DFT results

We ran r²SCAN on Li4H8O4IBr2Cl (space group Pm) (remark: doubtful: it includes the strain energy of another functional's geometry) and found that its mixing energy relative to Li4H8O4Br3Cl and Li4H8O4I3Cl in the Pm structure is 5.093 meV atom⁻¹.